Computed values

Q: What does GGA-PBEsol give for Pb₂ZrSnO₆ (lead zirconium tin oxide) in Amm2, #38 (-1.5% biaxial strain in the (100) plane)?
A: The longest distance from O to its first shell of neighbours is 2.131 Å and the strain normal to the (100) plane is 1.063 %.

Task: estimate the GGA-PBEsol result for wolframite-type nickel(II) tungstate (-2% biaxial strain in the (100) plane).
Answer: longest distance from O to its first shell of neighbours 2.088 Å and strain normal to the (100) plane 2.301 %

Task: estimate the GGA-PBEsol result for TiSi2O6 in C222 (-2.25% biaxial strain in the (100) plane).
Answer: longest distance from O to its first shell of neighbours 1.792 Å and strain normal to the (100) plane 2.333 %

Q: What does GGA-PBEsol give for Li2MnO2F in Cc (-1% biaxial strain in the (001) plane)?
A: The longest distance from O to its first shell of neighbours is 2.237 Å and the strain normal to the (001) plane is 0.481 %.

Q: What does r²SCAN give for HfMo₂TiO₈ (hafnium molybdenum titanium oxide) in P2/m, #10 (+1.5% uniaxial strain along [001])?
A: The longest distance from O to its first shell of neighbours is 2.100 Å and the mean transverse strain is -0.574 %.

Q: What does GGA-PBE give for Zn₂CdO₃ (zinc cadmium oxide) in Cmc2₁, #36 (+1% biaxial strain in the (001) plane)?
A: The longest distance from O to its first shell of neighbours is 2.266 Å and the strain normal to the (001) plane is -1.137 %.

Task: estimate the r²SCAN result for TaVO₅ (tantalum vanadium oxide) in Pmm2, #25.
Answer: longest distance from O to its first shell of neighbours 2.041 Å

Q: What does GGA-PBEsol give for MgCoO2 in Pmn21 (+2% biaxial strain in the (010) plane)?
A: The longest distance from O to its first shell of neighbours is 1.984 Å and the strain normal to the (010) plane is -2.383 %.

Q: What does GGA-PBEsol give for CdMnGeO4 in Imma (+1.2% biaxial strain in the (001) plane)?
A: The longest distance from O to its first shell of neighbours is 2.279 Å and the strain normal to the (001) plane is -1.287 %.

Task: estimate the GGA-PBE result for zinc metastannate in C2/m, #12 (+4.5% uniaxial strain along [001]).
Answer: longest distance from O to its first shell of neighbours 2.231 Å and mean transverse strain -1.322 %

Q: What does GGA-PBEsol give for monoclinic hafnium dioxide (-1.2% biaxial strain in the (001) plane)?
A: The longest distance from O to its first shell of neighbours is 2.229 Å and the strain normal to the (001) plane is 1.162 %.

Task: estimate the GGA-PBEsol result for Cu₂HOI in Pnma, #62.
Answer: longest distance from O to its first shell of neighbours 0.983 Å

Task: estimate the GGA-PBEsol result for SnSi3O8 in C2/m (-1% biaxial strain in the (010) plane).
Answer: longest distance from O to its first shell of neighbours 2.008 Å and strain normal to the (010) plane 0.605 %

Task: estimate the r²SCAN result for ordered Ge₀.₅Si₀.₅O₂ in Fmmm, #69 (at 12 GPa).
Answer: longest distance from O to its first shell of neighbours 1.682 Å and change in volume -8.627 %

Task: estimate the GGA-PBEsol result for zinc metasilicate in Imm2, #44 (+1% biaxial strain in the (010) plane).
Answer: longest distance from O to its first shell of neighbours 2.027 Å and strain normal to the (010) plane -0.644 %

Q: What does r²SCAN give for ordered Hf₀.₅Ti₀.₅O₂ in Cm, #8 (+1% biaxial strain in the (010) plane)?
A: The longest distance from O to its first shell of neighbours is 2.355 Å and the strain normal to the (010) plane is -0.778 %.

Task: estimate the GGA-PBE result for α-ferrous sulphate in Cmcm, #63.
Answer: longest distance from O to its first shell of neighbours 1.513 Å

Task: estimate the GGA-PBE result for silicon dioxide in C2, #5 (at 5 GPa).
Answer: longest distance from O to its first shell of neighbours 1.643 Å and change in volume -9.928 %

Q: What does GGA-PBEsol give for ZrGeO4 in Cmmm (+2% uniaxial strain along [100])?
A: The longest distance from O to its first shell of neighbours is 2.120 Å and the mean transverse strain is -0.392 %.

Task: estimate the GGA-PBE result for Li₂GaAlO₄ (lithium gallium aluminum oxide) in C2/m, #12 (+3% biaxial strain in the (001) plane).
Answer: longest distance from O to its first shell of neighbours 2.274 Å and strain normal to the (001) plane -1.883 %

Q: What does GGA-PBEsol give for HfZrO4 in Pc (+1% biaxial strain in the (001) plane)?
A: The longest distance from O to its first shell of neighbours is 2.259 Å and the strain normal to the (001) plane is -0.699 %.

Q: What does r²SCAN give for MgCd₂Zn₃O₆ (magnesium cadmium zinc oxide) in Cm, #8 (at 5 GPa)?
A: The longest distance from O to its first shell of neighbours is 2.190 Å and the change in volume is -3.524 %.

Q: What does GGA-PBEsol give for Hf₃N₂O₃ in Cmcm, #63 (-1.5% uniaxial strain along [100])?
A: The longest distance from O to its first shell of neighbours is 2.312 Å and the mean transverse strain is 0.527 %.

Q: What does GGA-PBE give for MgCu₂TiO₄ (magnesium copper titanium oxide) in C2/m, #12 (+1% biaxial strain in the (100) plane)?
A: The longest distance from O to its first shell of neighbours is 2.145 Å and the strain normal to the (100) plane is -0.428 %.